{"compound": "the transition state of the gas-phase reaction HfCl4 + cyclo[OSiH2OSiH2OSiH2OSiH2] → Hf(OSiH2OSiH2OSiH2OSiH2Cl)Cl3", "system": "singlet path; second reactant: a molecular model of a siloxane ring of four Si; surface modeled: silica", "method": "ωB97X-D3(BJ)", "remark": "another of the model's groups binds in the highest saddle, which may lie too low", "magnitude of the imaginary frequency [cm-1]": 106, "Hf-O distance (additional bond between the two reactants) [Å]": 2.31, "Hf-O Mayer bond order (additional bond between the two reactants)": 0.31, "total Hirshfeld charge on the first reactant's atoms [e]": 0.01}
{"compound": "SiO2 etching by aqueous OH⁻ plus N(CH3)4⁺ (cluster Si(OSiH3)2(OH)-OSiH3, Si-O bond broken)", "system": "with 3 extra water molecules treated explicitly, 1 mol L⁻¹ preassembled etchant, via an associative pathway", "method": "LC-ωPBE-D3(BJ)/SMD//B3LYP-D4", "remark": "this method missed its lab check", "Gibbs energy of the reactant complex relative to the separated reactants (25 °C) [kJ/mol]": -24.5, "Gibbs energy of the first transition state relative to the separated reactants (Si-O forms and H transfer, 25 °C) [kJ/mol]": 41.7, "Gibbs energy of the intermediate relative to the separated reactants (adduct, 25 °C) [kJ/mol]": -4.5, "Gibbs energy of the second transition state relative to the separated reactants (Si-O breaks, 25 °C) [kJ/mol]": 22.0, "Gibbs energy of the product complex relative to the separated reactants (25 °C) [kJ/mol]": -12.5}
{"compound": "a-SiCN:H with 39 at.% H (modeled as Si36N22C28H54)", "system": "reaction Si-C + HF → Si-F + H-C of one molecule with one Si-C bond, at one 1.91 Å bond picked as typical, with the attacked Si bonded to 1 N and 3 C, and the leaving C to 4 Si at angles of 99°, 102° and 108° to the bond, in the product", "method": "r2SCAN+rVV10", "remark": "the glass is a bond-switching model", "distance from the attacked Si to the leaving C [Å]": 3.36, "distance from the attacked Si to the molecule's F [Å]": 1.61, "distance from the molecule's F to the transferred H [Å]": 2.20, "distance from the leaving C to the transferred H [Å]": 1.09}
{"compound": "Ru(0001)-(2×2) with 0.25 ML of O in hcp sites", "system": "O atom (bonded to C, and to 2 Ru of the surface) of intact adsorbed HCHO, surface coverage 0.99 nm⁻²", "method": "PBEsol ΔSCF on r2SCAN+rVV10 geometries", "remark": "not checked against measurements", "core-level O 1s binding-energy shift (relative to O bonded to C in gaseous HCHO, after adding the adsorbate-free surface's work function) [eV]": -3.49}
{"compound": "the gas-phase reaction CoI3 → CoI2 + I", "method": "r2SCAN-D4//PBE0-D3(BJ)", "remark": "a ground state's spin is unsure; spin-orbit coupling is treated only roughly; the program warned about an electronic state", "bond dissociation enthalpy at 298 K [kJ/mol]": 98.7}
{"compound": "Ru2B3", "space_group": "P63/mmc", "method": "RPBE//rev-vdW-DF2", "remark": "not checked against measurements", "formation energy [eV per atom]": -0.33}
{"compound": "reaction TiCpCl3* + H* → TiCpCl2* + HCl* on Si-terminated C49-TiSi2(021) (axes a < c < b)", "method": "harmonic transition-state theory on optB88-vdW//rev-vdW-DF2", "remark": "the same calculation in rev-vdW-DF2 missed its lab check on barriers; the surface itself rearranges; only an estimate, as no saddle converged", "log10 of the backward rate constant in s⁻¹ (300 °C, per site at unit coverages)": 2.6}
{"compound": "gaseous RhHBr2", "method": "PBE0-D3(BJ)", "remark": "a ground state's spin is unsure", "Rh-H distance (centre to ligand) [Å]": 1.495, "Rh-Br distance (centre to ligand) [Å]": 2.291, "intrinsic atomic orbital charge on the central Rh [e]": 0.46, "Bader charge on the central Rh [e]": 0.49}
{"compound": "aqueous cleavage of the B-O bond of B(OH)2-OSi(OH)3 (a cluster model of borosilicate glass) by HO2⁻ (keeping its O-O bond)", "system": "extra explicit waters: 3, etchant: 1 M, mechanism: associative", "method": "ωB97M-V/SMD//B3LYP-D4", "remark": "this method missed its lab check; the change with temperature is unreliable", "Gibbs energy barrier at 80 °C (largest rise from the reactants or any minimum reached first) [kJ/mol]": 49.3, "log10 of the Eyring rate per bond in s⁻¹ (80 °C, 1 mol/L of etchant)": 5.6}
{"compound": "SiH3(NMe2) adsorbed on hydroxylated monoclinic ZrO2(-111), with 4.5 bridging OH per nm²", "system": "coverage 0.75 per nm², intact", "method": "HSE06-D3//r2SCAN+rVV10", "remark": "not checked against measurements; a bond of the surface opens", "adsorption energy (negative if bound) [eV]": -2.22}
{"compound": "decomposition of adsorbed CCC to adsorbed C2 and adsorbed atomic carbon on Al/Sc-terminated Al3Sc(111)", "method": "optB88-vdW//rev-vdW-DF2", "remark": "the same calculation in rev-vdW-DF2 missed its lab check", "activation barrier from the adsorbed reactant [eV]": 1.08}
{"compound": "cubic cerium dioxide", "system": "In-for-Ce substitution (In(Ce))", "method": "DD-RSH-CAM", "remark": "r2SCAN misplaces the host's 4f levels; this method missed its lab check", "transition level above valence band (+2/+1) [eV]": 1.45, "transition level below conduction band (+2/+1) [eV]": 3.68, "transition level above valence band (+1/-1) [eV]": 1.91, "transition level below conduction band (+1/-1) [eV]": 3.22}
{"compound": "amorphous-phase HfF4", "system": "reaction Hf(C2H5)* + 3 F* → Hf vacancy + HfF3(C2H5)(g) at a top Hf atom (originally bonded to 6 F), surface area of 1.39 nm² per cell", "method": "r2SCAN+rVV10", "remark": "not checked against measurements; one site of one small amorphous model", "desorption energy of the etch product [eV]": 2.96}
{"compound": "isolated He⁰–Tc⁰ atom pair", "system": "vs. E_cm, classical scattering on the repulsive part of V(r), lowest state found", "method": "scalar-relativistic MP2", "remark": "not checked against measurements", "momentum-transfer cross section (at 100 eV) [Å²]": 1.55, "momentum-transfer cross section (at 300 eV) [Å²]": 0.801, "momentum-transfer cross section (at 1000 eV) [Å²]": 0.328, "momentum-transfer cross section (at 3000 eV) [Å²]": 0.115}
{"compound": "dissociation of adsorbed CH3NH into adsorbed CH3 and NH on Si-terminated ZrSi2(021) (lattice parameters c < a < b)", "method": "rev-vdW-DF2", "C-N distance in the transition state (breaking bond) [Å]": 2.09, "magnitude of the transition state's imaginary frequency (rigid slab) [cm-1]": 601, "net Bader charge on the adsorbate in the transition state [e]": -1.10, "zero-point correction to the forward barrier [eV]": -0.14}
{"compound": "gas-phase reaction GaEt3(NMe3) → GaEt3 + NMe3", "method": "CCSD(T)//PBE0-D3(BJ)", "bond dissociation enthalpy at 298 K [kJ/mol]": 90.7}
{"compound": "the reaction CNH2* → NH2* + C* on Al-terminated Al3Ti(110)", "method": "RPBE//rev-vdW-DF2", "activation barrier from the adsorbed reactant [eV]": 0.87}
{"compound": "OH-terminated amorphous SiO2 (4.1 OH nm⁻²)", "system": "reaction Ru(acac)2(CO)2 → Ru(acac)2(CO)* + CO (Ru(acac)2(CO)2 = bis(acetylacetonato)dicarbonylruthenium) at a full inhibitor layer of acetic acid (bound by AcOH + OH* → C2H3O2* + H2O; 3.4 per nm²), less one molecule per cell,, 1.45 nm² supercell, gas pressure 10 Pa", "method": "transition-state theory on r2SCAN+rVV10", "remark": "not checked against measurements; one patch of a glass that a learned potential made; the slab has a lower form; with estimated vibrations", "log10 of the net rate per site in s⁻¹, ignoring competing reactions (150 °C)": -18.4, "log10 of the net rate per site in s⁻¹, ignoring competing reactions (250 °C)": -15.6, "log10 of the net rate per site in s⁻¹, ignoring competing reactions (350 °C)": -13.7}
{"compound": "amorphous ternary oxide containing indium and zinc in a mole ratio of 1 to 5", "system": "In atom (neighbours O at 2.09, 2.18, 2.20, 2.22, 2.24 and 2.25 Å; nearest metal Zn at 2.79 Å), melt-quench model no. 1, without defects", "method": "LAK ΔSCF on r2SCAN geometries", "remark": "not checked against measurements; a learned potential made the glass", "core-level In 3d binding-energy shift (relative to its element's mean in the defect-free film) [eV]": -0.30}
{"compound": "aqueous-phase HCl attack that cleaves the Ga–O bond of the Ga-silicate model cluster Ga(OH)2(H2O)-OSi(OH)3", "system": "via initial addition of the incoming ligand to the metal, 1 M etchant as a preformed complex, 3 added explicit waters", "method": "PBE0-D3(BJ)/SMD//B3LYP-D4", "remark": "this method missed its lab check; includes the metal's uptake of water; the metal may hold too few waters; forms with a further bridge, which can be much lower, were left out", "Gibbs energy of the reactant complex relative to the separated reactants (25 °C) [kJ/mol]": -34.2, "Gibbs energy of the first transition state relative to the separated reactants (Ga-Cl forms, 25 °C) [kJ/mol]": -23.4, "Gibbs energy of the first intermediate relative to the separated reactants (with the bond whole and a new group other than water on the metal, 25 °C) [kJ/mol]": -55.2, "Gibbs energy of the second intermediate relative to the separated reactants (with the bond whole and a new group other than water on the metal, 25 °C) [kJ/mol]": -32.8, "Gibbs energy of the third transition state relative to the separated reactants (Ga-O breaks, 25 °C) [kJ/mol]": -20.8, "Gibbs energy of the product complex relative to the separated reactants (25 °C) [kJ/mol]": -45.3}
{"compound": "(OH + H)/Ge(100)-(2×1) with one pair on every dimer and all pairs oriented alike along the row", "system": "band of the symmetric C-H stretch of CH3 bonded to N (mixed with the C-H stretch of CH2 bonded to C and N; 3 modes per cell) at the reacting site after the step O-H* + Hf(NEtMe)4 → O-Hf(NEtMe)3* + HNEtMe, in-plane cell area of 1.3 nm²", "method": "r2SCAN+rVV10", "remark": "the product may have lower forms", "harmonic wavenumber (intensity-weighted mean) [cm-1]": 2932, "anharmonic wavenumber (Morse estimate) [cm-1]": 2798, "harmonic wavenumber with D in place of H [cm-1]": 2111}
{"compound": "Si(OEt)4 adsorbed on bare α-Al2O3(0001)", "system": "0.73 intact molecules per nm²", "method": "RPBE-D3//r2SCAN+rVV10", "remark": "not checked against measurements", "adsorption energy (negative if bound) [eV]": -2.19}
{"compound": "atomic Cl adsorbed on a free monolayer of MoS2", "system": "coverage of 0.72 nm⁻²", "method": "HSE06-D3//r2SCAN+rVV10", "remark": "not checked against measurements", "adsorption energy (negative if bound) [eV]": -0.80, "adsorption energy (against half a free Cl2 molecule) [eV]": 0.51}
{"compound": "2H-tungsten diselenide", "space_group": "P63/mmc", "system": "defect pair of H in an interstitial position and an O-for-Se substitution (H(i)–O(Se)), 2H phase, at the experimental lattice parameters, q = -1", "method": "r2SCAN meta-GGA", "remark": "such values missed their lab check, which had only other elements", "initial-state W 4f binding-energy shift from the perfect crystal (mean over 3 atoms 2.6 Å from the defect's centre) [eV]": -0.25, "initial-state Se 3d binding-energy shift from the perfect crystal (mean over 6 atoms 3.2 Å from the defect's centre) [eV]": -0.35, "initial-state Se 3d binding-energy shift from the perfect crystal (mean over 3 atoms 3.5 Å from the defect's centre) [eV]": -0.16, "initial-state Se 3d binding-energy shift from the perfect crystal (one atom 3.8 Å from the defect's centre) [eV]": -0.43, "initial-state W 4f binding-energy shift from the perfect crystal (one atom 4.2 Å from the defect's centre) [eV]": -0.23, "initial-state W 4f binding-energy shift from the perfect crystal (one atom 5.4 Å from the defect's centre) [eV]": -0.34}
{"compound": "isolated Co⁰–Os⁰ atom pair", "system": "head-on approach along the lowest potential curve found, at the stated c.m. energy", "method": "scalar-relativistic MP2", "remark": "not checked against measurements; lacks spin-orbit coupling, which matters here; far from CCSD(T), as second order isn't enough", "distance of closest approach (at 10 eV) [Å]": 1.415, "distance of closest approach (at 30 eV) [Å]": 1.264}
{"compound": "in-plane C_S + V_S pair in a suspended 2H-WS2 monolayer", "method": "HSE06 hybrid DFT", "most stable charge with Fermi level in mid gap [e]": 0.00, "highest stable charge [e]": 0.00, "lowest stable charge [e]": -1}
{"compound": "underdense amorphous InGaZnO4 of density 5.24 g/cm³", "system": "O atom (bonded to 1 In, 1 Ga and 1 Zn at 1.86 to 2.13 Å), melt-quench model no. 8, without defects", "method": "r2SCAN meta-GGA", "remark": "such values missed their lab check; a learned potential made the glass", "quadrupole coupling C_Q of ¹⁷O [MHz]": 3.12, "field-gradient asymmetry η": 0.54}
{"compound": "zinc-blende GaP", "space_group": "F-43m", "system": "Zr on Ga's site, charge +1, no free-carrier scattering, 1e20 defects/cm³", "method": "HSE06 (partly with r2SCAN force constants) + T-matrix and Boltzmann transport", "remark": "the same calculation in r2SCAN missed its lab check on dopants that give free carriers; the defect's scattering is probably a little low; from a small supercell, whose images affect the defect strongly", "lattice thermal conductivity at 300 K (free paths limited by boundaries to 20 nm) [W/(m K)]": 6.21, "lattice thermal conductivity at 300 K (free paths limited by boundaries to 100 nm) [W/(m K)]": 12.8, "lattice thermal conductivity at 300 K (free paths limited by boundaries to 1000 nm) [W/(m K)]": 23.6}
{"compound": "amorphous In-Ga-Zn oxide (In:Ga:Zn = 3:1:2)", "system": "In atom (with a share of the trapped electrons; neighbours O at 2.06, 2.15 and 2.16 Å; nearest metal In at 2.87 Å; 1.28 Å from the defect) at an O vacancy holding one H (charge -1; as H on metal; the missing O was bonded to 2 In and 2 Zn; nearest metals In at 1.3 Å, In at 1.7 Å, In at 2.8 Å, Zn at 3.8 Å and Ga at 3.8 Å)", "method": "r2SCAN meta-GGA", "remark": "such values missed their lab check, which had only other elements; a learned potential made the glass; metals trap two of the electrons, and in HSE06 such forms are almost never as stable as charge +1", "quadrupole coupling C_Q of ¹¹⁵In [MHz]": 379, "field-gradient asymmetry η": 0.51}
{"compound": "electron-induced dipolar dissociation of gaseous BCl2(NH2) into BCl2⁺ and NH2⁻", "method": "ωB97M-V//ωB97X-D3(BJ)", "remark": "not checked against measurements", "thermochemical threshold energy at 0 K [eV]": 12.40}
{"compound": "substrate-free TiO2 film (tetragonal rutile, P42/mnm) with (110) orientation and 4 layers of cations", "system": "4 adsorbed H2O per face in a 2×1 cell (38 Å²)", "method": "one-shot HSE06 on r2SCAN+rVV10 orbitals and geometries", "remark": "not checked against measurements; some molecules are loosely bound and turn easily; sensitive to the arrangement of H; one-shot gaps come out too wide in this compound; the k-mesh can miss a band edge", "electron affinity (from the bulk band edge, mean of both faces) [eV]": 3.31}
{"compound": "pseudomorphic Fe on Ir(111)", "method": "r2SCAN+rVV10", "remark": "this method missed its lab check on wetting", "energy per atom to add monolayer 1 from the unstrained bulk metal (negative if it wets) [eV]": -0.04, "energy per atom to add monolayer 2 from the unstrained bulk metal [eV]": -0.02, "energy per atom to add monolayer 3 from the unstrained bulk metal [eV]": 0.14, "change in surface energy from the first monolayer, against the bulk metal [J/m²]": -0.10, "binding energy per atom of the first monolayer against free atoms (positive if bound) [eV]": 4.92, "energy per atom to bury the first monolayer under the substrate's top layer [eV]": -0.35}